| Formula | System | Method | Remark | Log10 of the net rate per site in s⁻¹, ignoring competing reactions (150 °C) | Log10 of the net rate per site in s⁻¹, ignoring competing reactions (250 °C) | Log10 of the net rate per site in s⁻¹, ignoring competing reactions (350 °C) | Log10 of the net rate per site in s⁻¹, ignoring competing reactions (450 °C) |
|---|---|---|---|---|---|---|---|
| methylated a-SiO2 (SiOCH model) with 2.8 Si-CH3 and 1.4 OH per nm² | reaction BuSH → SBu* + H* (by S-H scission, opening one of the surface's Si-O bonds; BuSH = butanethiol), supercell area 1.45 nm², p_gas = 10 Pa | transition-state theory on rev-vdW-DF2//r2SCAN+rVV10 | this method missed its lab check on sticking probabilities; one patch of a glass that a learned potential made; the product can fall back, so it assumes a further step that takes 1 s; the slab may have a lower form | -12.9 | -13.1 | -13.3 | -13.3 |